DFT-r2SCAN run on rhombohedral Ca3NiPd2Pt6 in R-3m (remark: metallic, and in good metals electrons carry most of the heat) finished: Pugh ratio (K/G) = 2.26, compressional wave velocity = 4.35 km/s, shear wave velocity = 2.29 km/s, mean sound speed = 2.56 km/s, Debye temperature = 292 K, κL,min = 0.73 W m⁻¹ K⁻¹